Simulation summary

La2O3 in No. 164, A-type structure, in shear on (0001) along [-12-10], other stresses relaxed
functional: r2SCAN meta-GGA
remark: the structure may change to another form before the highest stress; the indices depend on the axes' setting, which may be turned 180° about c from the usual one
τ_true(γ = 24.5%): 5.04 GPa
τ_true(γ = 28%): 5.08 GPa
τ_true(γ = 31.5%): 5.12 GPa
τ_true(γ = 35%): 5.24 GPa
τ_true(γ = 38.5%): 5.39 GPa
τ_true(γ = 42%): 5.55 GPa

bare Mo(110), reaction Hf(NMe2)4 → C8H23HfN4* + H* (by C-H scission; Hf(NMe2)4 = tetrakis(dimethylamido)hafnium) at a full inhibitor layer of acetic acid (bound by AcOH → C2H3O* + O* + ½ H2; 3.9 per nm²), 1.54 nm² cell
functional: optB88-vdW//r²SCAN+rVV10
remark: not checked against measurements
TS energy relative to separated reactants: -0.08 eV
ΔE‡ (from the adsorbed state): 1.00 eV
ETS(inhibited) − ETS(uninhibited), each at its best site: 2.69 eV